With PBEsol, we obtain for a neutral Mg monovacancy (VMg) (site 6 of 7) in GaMg14Sn [Amm2] (32 atoms/cell) a density of states within about 0.4 eV of the Fermi level of 0.393 states/eV per atom.
With PBEsol, we obtain for Ti4Zn [I4/mmm] a density of states within about 0.4 eV of the Fermi level of 1.216 states/eV per atom.
Calculations on a neutral Sn vacancy in BaAu2SnSb [I-4m2] (25-atom cell) with optB88-vdW yield a density of states within about 0.4 eV of the Fermi level of 0.393 states/eV per atom.
With r²SCAN, we obtain for a neutral Ba-on-Ca antisite defect (BaCa) in BaCa4Sr4 [I4/mmm] (27 atoms/cell) a density of states within about 0.4 eV of the Fermi level of 1.238 states/eV per atom.
With BEEF-vdW, we obtain for an Os dopant on a Fe site (OsFe) in FeGeMn [Pmmn] (1 out of 8) a density of states within about 0.4 eV of the Fermi level of 0.631 states/eV per atom, a spin polarisation near the Fermi level of -40.82 %, a net spin moment of the cell of 39.65 μB and a largest spin moment on one atom of 3.098 μB.
Calculations on a Re dopant on a Si site (ReSi) in 1T-silicon ditelluride (1 out of 9) with r2SCAN+rVV10 yield a density of states within about 0.4 eV of the Fermi level of 0.496 states/eV per atom.
With TASK, we obtain for a Pb dopant on a P site (PbP) (site 1 of 4) in CrP4Si4 [P1] (1 out of 16) a density of states within about 0.4 eV of the Fermi level of 0.159 states/eV per atom, a net spin moment of the cell of 8.997 μB and a largest spin moment on one atom of 2.825 μB.
With r²SCAN, we obtain for Cu2MgO3 [Pmmn] a density of states within about 0.4 eV of the Fermi level of 0.345 states/eV per atom.